According to r²SCAN+rVV10, TlCdFBr2 (P21/m) (-0.5% biaxial strain in the (001) plane) has a lowest optical phonon at the zone centre (negative if imaginary) of 36.14 cm⁻¹.
According to r2SCAN, trigonal Be2Sn2SSe3 (P3m1) has a density of 4.325 g/cm³, a mean distance to the nearest neighbour of 2.399 Å, a lattice constant a of 3.723 Å, a lattice constant c of 16.77 Å and a mean distance from the Sn site to its 4 nearest neighbours of 2.925 Å.